[r2SCAN] amorphous In-Ga-Zn-O (In:Ga:Zn = 4:1:1), hydroxyl's O at interstitial H (charge +1) (remark: such values missed their lab check; a learned potential made the glass; some sites aren't minima in HSE06; some sites include a lasting rearrangement of the glass): mean absolute ¹⁷O NQCC (C_Q) of 16 oxygen sites = 4.76 MHz, unsigned ¹⁷O QCC (C_Q), min. over 16 sites = 2.88 MHz, ¹⁷O C_Q magnitude (max of 16 sites) = 6.16 MHz, spread (1 s.d.) in the absolute value of the nuclear quadrupole coupling constant C_Q of ¹⁷O among 16 sites = 0.90 MHz, size of the quadrupole coupling C_Q of ¹⁷O (mean over the 3 sites where it's bonded to 2 In) = 4.88 MHz, mean absolute nuclear quadrupole coupling constant C_Q of oxygen-17 across the 5 sites bonded to 2 indium and 1 zinc neighbours = 4.44 MHz
[HSE06 on r2SCAN geometries] amorphous In-Ga-Zn-O (In:Ga:Zn = 2:2:1), O atom (of those within 4 Å) whose 1s level changes most at interstitial H (charge -1) (remark: such values missed their lab check; a learned potential made the glass; some sites aren't minima in HSE06; some sites include a lasting rearrangement of the glass; most sites probably have a lower form): mean absolute ¹⁷O NQCC (C_Q) of 32 oxygen sites = 4.22 MHz, unsigned ¹⁷O QCC (C_Q), min. over 32 sites = 1.47 MHz, ¹⁷O C_Q magnitude (max of 32 sites) = 6.42 MHz, spread (1 s.d.) in the absolute value of the nuclear quadrupole coupling constant C_Q of ¹⁷O among 32 sites = 1.44 MHz, mean absolute nuclear quadrupole coupling constant C_Q of oxygen-17 across the 3 sites bonded to 2 indium and 1 gallium neighbours = 5.15 MHz, size of the quadrupole coupling C_Q of ¹⁷O (mean over the 3 sites where it's bonded to 3 In) = 5.23 MHz
[r2SCAN] low-density non-crystalline InGaZnO₄ (mass density 4.75 g/cm³), O atom (of those within 4 Å) whose 1s level changes most at an O vacancy holding one H (charge +1) (remark: such values missed their lab check; a learned potential made the glass; some sites include a lasting rearrangement of the glass): mean absolute ¹⁷O NQCC (C_Q) of 23 oxygen sites = 3.98 MHz, unsigned ¹⁷O QCC (C_Q), min. over 23 sites = 1.66 MHz, ¹⁷O C_Q magnitude (max of 23 sites) = 5.92 MHz, spread (1 s.d.) in the absolute value of the nuclear quadrupole coupling constant C_Q of ¹⁷O among 23 sites = 1.44 MHz, mean absolute nuclear quadrupole coupling constant C_Q of oxygen-17 across the 3 sites bonded to 2 indium and 1 gallium neighbours = 5.50 MHz, size of the quadrupole coupling C_Q of ¹⁷O (mean over the 3 sites where it's bonded to 2 In, 1 Ga and 1 Zn) = 2.92 MHz
[r2SCAN] amorphous In-Ga-Zn-O (In:Ga:Zn = 2:1:2), O atom (of those within 4 Å) whose 1s level changes most at an O vacancy holding one H (charge +1) (remark: such values missed their lab check; a learned potential made the glass; some sites include a lasting rearrangement of the glass): mean absolute ¹⁷O NQCC (C_Q) of 12 oxygen sites = 3.10 MHz, unsigned ¹⁷O QCC (C_Q), min. over 12 sites = 1.54 MHz, ¹⁷O C_Q magnitude (max of 12 sites) = 5.92 MHz, spread (1 s.d.) in the absolute value of the nuclear quadrupole coupling constant C_Q of ¹⁷O among 12 sites = 1.28 MHz
[r2SCAN] amorphous In-Zn oxide (In:Zn = 1:3), hydroxyl's O at interstitial H (charge -1; with two electrons trapped on metals) (remark: such values missed their lab check; a learned potential made the glass; most sites may ionize in a larger cell; some sites include a lasting rearrangement of the glass; most sites are probably less stable than at charge +1): mean absolute ¹⁷O NQCC (C_Q) of 16 oxygen sites = 4.81 MHz, unsigned ¹⁷O QCC (C_Q), min. over 16 sites = 1.89 MHz, ¹⁷O C_Q magnitude (max of 16 sites) = 6.78 MHz, spread (1 s.d.) in the absolute value of the nuclear quadrupole coupling constant C_Q of ¹⁷O among 16 sites = 1.34 MHz, mean absolute nuclear quadrupole coupling constant C_Q of oxygen-17 across the 8 sites bonded to 1 indium and 2 zinc neighbours = 4.71 MHz, size of the quadrupole coupling C_Q of ¹⁷O (mean over the 3 sites where it's bonded to 3 Zn) = 4.48 MHz
[HSE06 on r2SCAN geometries] amorphous In-Ga oxide (In:Ga = 3:1), O atom (of those within 4 Å) whose 1s level changes most at an O vacancy holding one H (charge -1; with two electrons trapped on metals) (remark: such values missed their lab check; a learned potential made the glass; most sites may ionize in a larger cell; some sites include a lasting rearrangement of the glass; most sites are probably less stable than at charge +1): mean absolute ¹⁷O NQCC (C_Q) of 9 oxygen sites = 4.29 MHz, unsigned ¹⁷O QCC (C_Q), min. over 9 sites = 2.41 MHz, ¹⁷O C_Q magnitude (max of 9 sites) = 6.00 MHz, spread (1 s.d.) in the absolute value of the nuclear quadrupole coupling constant C_Q of ¹⁷O among 9 sites = 1.28 MHz, mean absolute nuclear quadrupole coupling constant C_Q of oxygen-17 across the 4 sites bonded to 2 indium and 1 gallium neighbours = 4.64 MHz, size of the quadrupole coupling C_Q of ¹⁷O (mean over the 4 sites where it's bonded to 3 In) = 4.42 MHz
[LAK on r2SCAN geometries] amorphous In-Ga-Zn oxide (In:Ga:Zn = 5:1:3), O atom (of those within 4 Å) whose 1s level changes most at an O vacancy holding one H (charge +1) (remark: such values missed their lab check; a learned potential made the glass; some sites aren't minima in HSE06; some sites include a lasting rearrangement of the glass): mean absolute ¹⁷O NQCC (C_Q) of 12 oxygen sites = 2.94 MHz, unsigned ¹⁷O QCC (C_Q), min. over 12 sites = 1.24 MHz, ¹⁷O C_Q magnitude (max of 12 sites) = 4.75 MHz, spread (1 s.d.) in the absolute value of the nuclear quadrupole coupling constant C_Q of ¹⁷O among 12 sites = 1.15 MHz, size of the quadrupole coupling C_Q of ¹⁷O (mean over the 3 sites where it's bonded to 2 In, 1 Ga and 1 Zn) = 2.41 MHz, mean absolute nuclear quadrupole coupling constant C_Q of oxygen-17 across the 3 sites bonded to 3 indium and 1 zinc neighbours = 1.86 MHz
[r2SCAN] amorphous In-Ga-Zn oxide (In:Ga:Zn = 1:3:6), O atom (of those within 4 Å) whose 1s level changes most at interstitial H (charge -1) (remark: such values missed their lab check; a learned potential made the glass; some sites include a lasting rearrangement of the glass; most sites probably have a lower form): mean absolute ¹⁷O NQCC (C_Q) of 16 oxygen sites = 3.86 MHz, unsigned ¹⁷O QCC (C_Q), min. over 16 sites = 2.24 MHz, ¹⁷O C_Q magnitude (max of 16 sites) = 5.48 MHz, spread (1 s.d.) in the absolute value of the nuclear quadrupole coupling constant C_Q of ¹⁷O among 16 sites = 1.04 MHz, mean absolute nuclear quadrupole coupling constant C_Q of oxygen-17 across the 3 sites bonded to 2 gallium and 1 zinc neighbours = 4.77 MHz, mean absolute nuclear quadrupole coupling constant C_Q of oxygen-17 across the 5 sites bonded to 1 gallium and 2 zinc neighbours = 3.94 MHz
[r2SCAN] amorphous In-Ga-Zn-O (In:Ga:Zn = 3:1:2), O atom (of those within 4 Å) whose 1s level changes most at an O vacancy holding one H (charge -1; with two electrons trapped on metals) (remark: such values missed their lab check; a learned potential made the glass; most sites may ionize in a larger cell; some sites include a lasting rearrangement of the glass; most sites are probably less stable than at charge +1): mean absolute ¹⁷O NQCC (C_Q) of 10 oxygen sites = 3.81 MHz, unsigned ¹⁷O QCC (C_Q), min. over 10 sites = 1.42 MHz, ¹⁷O C_Q magnitude (max of 10 sites) = 5.46 MHz, spread (1 s.d.) in the absolute value of the nuclear quadrupole coupling constant C_Q of ¹⁷O among 10 sites = 1.43 MHz
[LAK on r2SCAN geometries] amorphous In-Ga oxide (In:Ga = 1:1), O atom (of those within 4 Å) whose 1s level changes most at an O vacancy holding one H (charge +1) (remark: such values missed their lab check; a learned potential made the glass; some sites include a lasting rearrangement of the glass): mean absolute ¹⁷O NQCC (C_Q) of 12 oxygen sites = 3.64 MHz, unsigned ¹⁷O QCC (C_Q), min. over 12 sites = 1.44 MHz, ¹⁷O C_Q magnitude (max of 12 sites) = 5.70 MHz, spread (1 s.d.) in the absolute value of the nuclear quadrupole coupling constant C_Q of ¹⁷O among 12 sites = 1.49 MHz
[LAK on r2SCAN geometries] In-Ga-O in the amorphous phase (In:Ga at. ratio 1:2), hydroxyl's O at interstitial H (charge -1; with two electrons trapped on metals) (remark: such values missed their lab check; a learned potential made the glass; some sites may ionize in a larger cell; most sites include a lasting rearrangement of the glass; most sites are probably less stable than at charge +1): mean absolute ¹⁷O NQCC (C_Q) of 8 oxygen sites = 5.97 MHz, unsigned ¹⁷O QCC (C_Q), min. over 8 sites = 5.05 MHz, ¹⁷O C_Q magnitude (max of 8 sites) = 6.70 MHz, spread (1 s.d.) in the absolute value of the nuclear quadrupole coupling constant C_Q of ¹⁷O among 8 sites = 0.60 MHz
[HSE06 on r2SCAN geometries] amorphous In-Ga-Zn-O (In:Ga:Zn = 1:4:1), hydroxyl's O at interstitial H (charge +1) (remark: such values missed their lab check; a learned potential made the glass; some sites include a lasting rearrangement of the glass): mean absolute ¹⁷O NQCC (C_Q) of 8 oxygen sites = 6.28 MHz, unsigned ¹⁷O QCC (C_Q), min. over 8 sites = 4.06 MHz, ¹⁷O C_Q magnitude (max of 8 sites) = 7.43 MHz, spread (1 s.d.) in the absolute value of the nuclear quadrupole coupling constant C_Q of ¹⁷O among 8 sites = 1.10 MHz
[LAK on r2SCAN geometries] amorphous In-Ga-Zn-O (In:Ga:Zn = 1:1:2), hydroxyl's O at interstitial H (charge +1) (remark: such values missed their lab check; a learned potential made the glass; some sites include a lasting rearrangement of the glass): mean absolute ¹⁷O NQCC (C_Q) of 23 oxygen sites = 5.86 MHz, unsigned ¹⁷O QCC (C_Q), min. over 23 sites = 3.02 MHz, ¹⁷O C_Q magnitude (max of 23 sites) = 7.35 MHz, spread (1 s.d.) in the absolute value of the nuclear quadrupole coupling constant C_Q of ¹⁷O among 23 sites = 1.13 MHz, mean absolute nuclear quadrupole coupling constant C_Q of oxygen-17 across the 4 sites bonded to 1 gallium and 1 zinc neighbours = 6.08 MHz, mean absolute nuclear quadrupole coupling constant C_Q of oxygen-17 across the 5 sites bonded to 2 indium and 1 zinc neighbours = 5.62 MHz
[HSE06 on r2SCAN geometries] amorphous In-Ga-Zn-O (In:Ga:Zn = 1:3:2), O atom (of those within 4 Å) whose 1s level changes most at an O vacancy (charge +2) (remark: such values missed their lab check; a learned potential made the glass; some sites include a lasting rearrangement of the glass): mean absolute ¹⁷O NQCC (C_Q) of 19 oxygen sites = 4.48 MHz, unsigned ¹⁷O QCC (C_Q), min. over 19 sites = 1.90 MHz, ¹⁷O C_Q magnitude (max of 19 sites) = 6.62 MHz, spread (1 s.d.) in the absolute value of the nuclear quadrupole coupling constant C_Q of ¹⁷O among 19 sites = 1.31 MHz, mean absolute nuclear quadrupole coupling constant C_Q of oxygen-17 across the 5 sites bonded to 2 gallium and 1 zinc neighbours = 4.80 MHz, size of the quadrupole coupling C_Q of ¹⁷O (mean over the 3 sites where it's bonded to 3 Ga) = 5.14 MHz
[r2SCAN] amorphous In-Ga-Zn-O (In:Ga:Zn = 4:2:3), O atom (of those within 4 Å) whose 1s level changes most at an O vacancy holding one H (charge -1; with two electrons trapped on metals) (remark: such values missed their lab check; a learned potential made the glass; most sites may ionize in a larger cell; some sites include a lasting rearrangement of the glass; most sites are probably less stable than at charge +1): mean absolute ¹⁷O NQCC (C_Q) of 15 oxygen sites = 3.90 MHz, unsigned ¹⁷O QCC (C_Q), min. over 15 sites = 1.79 MHz, ¹⁷O C_Q magnitude (max of 15 sites) = 5.60 MHz, spread (1 s.d.) in the absolute value of the nuclear quadrupole coupling constant C_Q of ¹⁷O among 15 sites = 1.29 MHz
[HSE06 on r2SCAN geometries] Ga-Zn-O in the amorphous phase (Ga:Zn at. ratio 1:5), O atom (of those within 4 Å) whose 1s level changes most at an O vacancy holding one H (charge +1) (remark: such values missed their lab check; a learned potential made the glass; some sites include a lasting rearrangement of the glass): mean absolute ¹⁷O NQCC (C_Q) of 6 oxygen sites = 4.16 MHz, unsigned ¹⁷O QCC (C_Q), min. over 6 sites = 2.02 MHz, ¹⁷O C_Q magnitude (max of 6 sites) = 6.31 MHz, spread (1 s.d.) in the absolute value of the nuclear quadrupole coupling constant C_Q of ¹⁷O among 6 sites = 1.76 MHz
[HSE06 on r2SCAN geometries] Ga-Zn-O in the amorphous phase (Ga:Zn at. ratio 2:1), O atom (of those within 4 Å) whose 1s level changes most at an O vacancy (charge 0) (remark: such values missed their lab check; a learned potential made the glass; some sites include a lasting rearrangement of the glass): mean absolute ¹⁷O NQCC (C_Q) of 6 oxygen sites = 5.02 MHz, unsigned ¹⁷O QCC (C_Q), min. over 6 sites = 3.83 MHz, ¹⁷O C_Q magnitude (max of 6 sites) = 6.19 MHz, spread (1 s.d.) in the absolute value of the nuclear quadrupole coupling constant C_Q of ¹⁷O among 6 sites = 0.77 MHz
[r2SCAN] In-Ga-O in the amorphous phase (In:Ga at. ratio 1:5), O atom (of those within 4 Å) whose 1s level changes most at an O vacancy holding one H (charge -1; with two electrons trapped on metals) (remark: such values missed their lab check; a learned potential made the glass; some sites include a lasting rearrangement of the glass; most sites are probably less stable than at charge +1): mean absolute ¹⁷O NQCC (C_Q) of 6 oxygen sites = 4.45 MHz, unsigned ¹⁷O QCC (C_Q), min. over 6 sites = 3.27 MHz, ¹⁷O C_Q magnitude (max of 6 sites) = 6.03 MHz, spread (1 s.d.) in the absolute value of the nuclear quadrupole coupling constant C_Q of ¹⁷O among 6 sites = 1.25 MHz
[r2SCAN] amorphous In-Ga-Zn-O (In:Ga:Zn = 2:1:1), O atom (of those within 4 Å) whose 1s level changes most at an O vacancy (charge +2) (remark: such values missed their lab check; a learned potential made the glass; some sites aren't minima in HSE06; some sites include a lasting rearrangement of the glass): mean absolute ¹⁷O NQCC (C_Q) of 26 oxygen sites = 3.63 MHz, unsigned ¹⁷O QCC (C_Q), min. over 26 sites = 0.41 MHz, ¹⁷O C_Q magnitude (max of 26 sites) = 6.45 MHz, spread (1 s.d.) in the absolute value of the nuclear quadrupole coupling constant C_Q of ¹⁷O among 26 sites = 1.46 MHz, mean absolute nuclear quadrupole coupling constant C_Q of oxygen-17 across the 3 sites bonded to 2 indium and 1 gallium neighbours = 5.26 MHz, size of the quadrupole coupling C_Q of ¹⁷O (mean over the 3 sites where it's bonded to 2 In, 1 Ga and 1 Zn) = 3.48 MHz
[LAK on r2SCAN geometries] amorphous In-Ga-Zn-O (In:Ga:Zn = 1:1:4), O atom (of those within 4 Å) whose 1s level changes most at an O vacancy holding one H (charge -1; with two electrons trapped on metals) (remark: such values missed their lab check; a learned potential made the glass; most sites may ionize in a larger cell; some sites include a lasting rearrangement of the glass; most sites are probably less stable than at charge +1): mean absolute ¹⁷O NQCC (C_Q) of 12 oxygen sites = 2.89 MHz, unsigned ¹⁷O QCC (C_Q), min. over 12 sites = 1.06 MHz, ¹⁷O C_Q magnitude (max of 12 sites) = 4.73 MHz, spread (1 s.d.) in the absolute value of the nuclear quadrupole coupling constant C_Q of ¹⁷O among 12 sites = 1.00 MHz
[r2SCAN] amorphous In-Ga-Zn oxide (In:Ga:Zn = 3:2:1), O atom (of those within 4 Å) whose 1s level changes most at an O vacancy (charge +2) (remark: such values missed their lab check; a learned potential made the glass; some sites include a lasting rearrangement of the glass): mean absolute ¹⁷O NQCC (C_Q) of 8 oxygen sites = 3.94 MHz, unsigned ¹⁷O QCC (C_Q), min. over 8 sites = 2.04 MHz, ¹⁷O C_Q magnitude (max of 8 sites) = 5.48 MHz, spread (1 s.d.) in the absolute value of the nuclear quadrupole coupling constant C_Q of ¹⁷O among 8 sites = 1.27 MHz
[r2SCAN] amorphous Ga₂O₃, hydroxyl's O at an O vacancy holding two H (charge +2) (remark: such values missed their lab check; a learned potential made the glass): mean absolute ¹⁷O NQCC (C_Q) of 4 oxygen sites = 5.89 MHz, unsigned ¹⁷O QCC (C_Q), min. over 4 sites = 4.71 MHz, ¹⁷O C_Q magnitude (max of 4 sites) = 7.91 MHz, spread (1 s.d.) in the absolute value of the nuclear quadrupole coupling constant C_Q of ¹⁷O among 4 sites = 1.40 MHz
[HSE06 on r2SCAN geometries] amorphous In-Ga-Zn-O (In:Ga:Zn = 1:2:1), hydroxyl's O at an O vacancy holding two H (charge +2) (remark: such values missed their lab check; a learned potential made the glass; some sites include a lasting rearrangement of the glass): mean absolute ¹⁷O NQCC (C_Q) of 4 oxygen sites = 6.18 MHz, unsigned ¹⁷O QCC (C_Q), min. over 4 sites = 5.43 MHz, ¹⁷O C_Q magnitude (max of 4 sites) = 6.76 MHz, spread (1 s.d.) in the absolute value of the nuclear quadrupole coupling constant C_Q of ¹⁷O among 4 sites = 0.55 MHz